Calculations on a Si dangling bond (backed by two N and one O) with Sb in place of the Si near the interface of Si4O5N2 on Si(001) (4.1 Å into the amorphous Si4O5N2 from interface 1) with HSE06 (remark: one site in one model; this method missed its lab check) yield an isotropic Sb-121 hyperfine coupling of the atom with the most spin (charge state -1) of -208.2 MHz.